Calculated properties

β-silicon nitride, interstitial Li (Liᵢ) | the study of a defect (r²SCAN, against HSE06's band edges) | E_f(defect) at E_F = (E_V + E_C)/2 for the most favorable chemical potentials 1.09 eV | interstitial E_f at E_F = E_g/2 (elemental chemical potential) -0.11 eV
MoS₂ (molybdenum disulphide) (P6₃/mmc), Ti dopant on a Mo site (TiMo) | the study of a defect (r²SCAN+rVV10, against HSE06's band edges) | E_f(defect) at E_F = (E_V + E_C)/2 for the most favorable chemical potentials 0.72 eV
Zr₂ON₂ (C2/m), Sc dopant on a Zr site (ScZr) | the study of a defect (r²SCAN, against HSE06's band edges) | E_f(defect) at E_F = (E_V + E_C)/2 for the most favorable chemical potentials 1.28 eV
K4BaTa6Si4O26 (Amm2), Zr on Ta's site | the study of a defect (r²SCAN, against HSE06's band edges, with one trapped carrier's self-interaction removed) | E_f(defect) at E_F = (E_V + E_C)/2 for the most favorable chemical potentials 0.38 eV
ZrYO₃ (C2), interstitial Ni (Niᵢ) | the study of a defect (r²SCAN, against HSE06's band edges) | E_f(defect) at E_F = (E_V + E_C)/2 for the most favorable chemical potentials 2.40 eV | interstitial E_f at E_F = E_g/2 (elemental chemical potential) 1.58 eV
FeGeSi₃₀ (P1), interstitial Ag (Agᵢ) | the study of a defect (r²SCAN, against HSE06's band edges) | E_f(defect) at E_F = (E_V + E_C)/2 for the most favorable chemical potentials 1.82 eV | interstitial E_f at E_F = E_g/2 (elemental chemical potential) 1.82 eV
ScAl3N4 (Cm), interstitial Al | the study of a defect (r²SCAN, against HSE06's band edges) | E_f(defect) at E_F = (E_V + E_C)/2 for the most favorable chemical potentials 2.00 eV | interstitial E_f at E_F = E_g/2 (elemental chemical potential) 1.79 eV
Bi24V2O41 (P222), Na on Bi's site | the study of a defect (r²SCAN, against HSE06's band edges) | E_f(defect) at E_F = (E_V + E_C)/2 for the most favorable chemical potentials 0.26 eV
HgCu₂SiTe₂S₂ (C2), interstitial H (Hᵢ) | the study of a defect (r²SCAN, against HSE06's band edges) | E_f(defect) at E_F = (E_V + E_C)/2 for the most favorable chemical potentials 1.58 eV
Cu2ZnSiTe2Se2 (C2), Li on Zn's site | the study of a defect (r²SCAN, against HSE06's band edges) | E_f(defect) at E_F = (E_V + E_C)/2 for the most favorable chemical potentials -0.07 eV
AuSr₂P (P2₁/m), Fe dopant on an Au site (FeAu) | the study of a defect (r²SCAN+rVV10, against HSE06's band edges) | E_f(defect) at E_F = (E_V + E_C)/2 for the most favorable chemical potentials 1.71 eV
Bi3SbTe6 (R-3m), interstitial O | the study of a defect (r²SCAN+rVV10, against HSE06's band edges) | E_f(defect) at E_F = (E_V + E_C)/2 for the most favorable chemical potentials 1.41 eV | interstitial E_f at E_F = E_g/2 (elemental chemical potential) -0.78 eV
HgMgSeS (R3m), interstitial F (Fᵢ) | the study of a defect (r²SCAN+rVV10, against HSE06's band edges) | E_f(defect) at E_F = (E_V + E_C)/2 for the most favorable chemical potentials 0.46 eV | interstitial E_f at E_F = E_g/2 (elemental chemical potential) -3.66 eV
Al₂InAs₃ (Cc), Na dopant on an In site (NaIn) | the study of a defect (r²SCAN+rVV10, against HSE06's band edges, with one trapped carrier's self-interaction removed) | E_f(defect) at E_F = (E_V + E_C)/2 for the most favorable chemical potentials 1.71 eV | defect formation energy E_f (most stable site, E_F at mid-gap, growth conditions favoring the defect) 1.71 eV
Cu2HgGeSeS3 (Cm), Ni on Cu's site | the study of a defect (r²SCAN, against HSE06's band edges) | E_f(defect) at E_F = (E_V + E_C)/2 for the most favorable chemical potentials 0.59 eV
ordered Sn₀.₅Ge₀.₅Te (Pm), Ge interstitial (Geᵢ) | the study of a defect (r²SCAN+rVV10, against HSE06's band edges) | E_f(defect) at E_F = (E_V + E_C)/2 for the most favorable chemical potentials 1.80 eV | interstitial E_f at E_F = E_g/2 (elemental chemical potential) 1.80 eV